Within PBEsol on rescaled r2SCAN geometries, decohesion at a (111) layer of osmium atoms substituting for iridium in iridium (Ir) in Fm-3m (3.91 Os atoms/nm² (1 per 4 primitive surface cells), charge-neutral supercell, cleaved between atomic layers 2.22 Å apart) (remark: the same calculation in r2SCAN missed its lab check) is found to have a relaxed ΔW_sep per Os atom (bulk-to-surface E_seg, negative if embrittling) of 0.28 eV and a relative shift of the relaxed separation work from the pure-crystal value of 3.4 %.